First-principles data

Calculations on tetragonal Pt-Ag-Cu compound PtAgCu2 [P4mm, No. 99] (on the lattice of NiAgCu2) with HSE12s+SOC yield a N(E) within ~0.2 eV of EF of 0.243 states/eV per atom and a Fermi-surface average of vF of 10.72 10⁵ m/s.
Calculations on triclinic AuPSe4 [P-1, No. 2] with PET-OMat-S+D3(BJ) (machine-learned potential) yield a bulk elastic modulus of 18 GPa.
With HSE06, we obtain for trigonal SrGeSO6 [P312, No. 149] a calculated band gap of 5.74 eV.
Calculations on monoclinic Bi-Pd-Rh compound Bi4PdRh [P2/m, No. 10] with MS-B86bl yield a volume per atom of 24.3 A^3/atom.
With AM05, we obtain for YLaNi4Ga2 [P-6m2] a N(E) within ~0.2 eV of EF of 0.613 states/eV per atom.
With PBEsol, we obtain for rhombohedral Mg3AlGaS6 (magnesium aluminum gallium sulfide) [R3m, No. 160] an electron effective mass of 0.35 mₑ.
With PBEsol, we obtain for NaAlGeO4 [I-4] (on the lattice of NaGaGeO4) a calculated band gap of 3.98 eV.
With r²SCAN, we obtain for monoclinic Sr3LaO4 (strontium lanthanum oxide) [C2/m, No. 12] a volume per atom of 17.1 A^3/atom.
Calculations on tetragonal Cu-Zn-Ga compound CuZn2Ga [P4/mmm, No. 123] with WC yield a calculated band gap of 0.00 eV.
Calculations on Au2AsPSe8 [P1] with PET-MAD-S 1.6+D3(BJ) (machine-learned potential) yield a formation energy of -0.02 eV per atom.
Calculations on tetragonal KNaZrCl6 (potassium sodium zirconium chloride) [I-4, No. 82] with r2SCAN+D3(BJ)-ATM yield a volume per atom of 26.5 A^3/atom.
Calculations on Sc2TeS [R-3m] (on the lattice of Y2TeS) with r²SCAN (remark: doubtful) yield a basal-plane ρe-ph at room temperature of 129.7 μΩ·cm, a phonon-limited electrical resistivity ρc at room temperature of 739.2 μΩ·cm, an electron-phonon mass enhancement parameter λ of 0.290 and an electronic mean free path ℓ at room temperature of 3.812 nm.